Calculated properties

SrTaN2 (space group R-3m) by DFT (r2SCAN) → compression modulus 197 GPa